| Crystal | Case | Theory | Remark | Length of the new Mo-H bond in the product [Å] |
|---|---|---|---|---|
| O-Mo(PhEt)(PhEt·H)*-modified a-TiO2 (4.1 OH per square nanometre), the chemisorbed product of O-H* + Mo(PhEt)2 → O-Mo(PhEt)(PhEt·H)* | reaction Mo(PhEt)(PhEt·H)* + H2 → MoH(PhEt)* + PhEt·H2, 1.46 nm² supercell | r2SCAN+rVV10 | one patch of a glass that a learned potential made; other bonds change too; the precursor's own reaction is doubtful | 1.69 |